{"formula": "monoclinic GeSi3O8", "sg": "C2", "xc": "rSCAN", "remark": "doubtful: it includes the strain energy of another functional's geometry", "energy of formation [eV/atom]": -2.7}